According to r2SCAN+rVV10, trigonal B₂Cl₈CsRb (P3̄, trigonal) has an average Bader charge of Cs of 0.89 e, an average Bader charge of Rb of 0.89 e, an average Bader charge of B of 2.04 e and an average Bader charge of Cl of -0.73 e.